We ran r2SCAN+rVV10 on the reaction Si-CH3 + NH3 → Si-NH2 + CH4 of one molecule with one Si-CH3 bond in organosilicate glass (SiCOH) with CH3/Si = 2/3 (Si$_{27}$C$_{18}$O$_{45}$H$_{54}$ model) (unreacted host alone, ahead of attack on Si (linked to 3 O, 1 C) with C leaving (linked to 3 H, 1 Si, at 109°/111°/113° to the bond), for one representative linkage of 1.84 Å) (remark: the glass is a bond-switching model) and found that its QTAIM charge of the attacked Si center is 3.15 e and its Bader charge on the leaving C atom is -0.75 e. We ran r2SCAN+rVV10 on the reaction Si-N + H2 → Si-H + H-N of one molecule with one Si-N bond in hydrogenated amorphous silicon carbonitride (SiCN:H) with 39% H (modelled as Si36N22C28H54) (at one 1.79 Å bond picked for a low transition state, with the attacked Si bonded to 1 N and 3 C, and the leaving N to 3 Si at angles of 106° and 115° to the bond, at the transition state) (remark: the glass is a bond-switching model; other bonds change too; the highest of 2 saddles) and found that its QTAIM charge of the attacked Si center is 2.78 e, its Bader charge on the leaving N atom is -2.04 e, its Bader effective charge of the attacking H atom from the molecule is -0.69 e and its Bader charge of the transferred hydrogen is 0.47 e. When the reaction Si-O + H2 → Si-H + H-O of one molecule with one Si-O bond in vitreous SiO$_{2}$ (state: pre-reaction complex, site: one bond selected for low TS energy, length: 1.65 Å, attacked Si neighbours: 4 O, leaving O neighbours: 2 Si, bond angle at leaving O: 157°) is calculated with r2SCAN+rVV10 (remark: a learned potential made the glass), the QTAIM charge of the attacked Si center is 3.27 e, the Bader charge on the leaving O atom is -1.64 e, the Bader effective charge of the attacking H atom from the molecule is 0.01 e and the Bader charge of the transferred hydrogen is -0.01 e.